Calculated properties

WS2/CuBiP2S6 heterostructure (monolayer on polar monolayer), 2×2 on 1×1, polar layer lattice-matched by strain and polarized toward WS2, contact on its copper side | r²SCAN+rVV10 (remark: not checked against measurements) | valence band edge of WS2 relative to the vacuum below the polar layer: -6.100 eV | conduction band edge of WS2 relative to the vacuum below the polar layer: -4.237 eV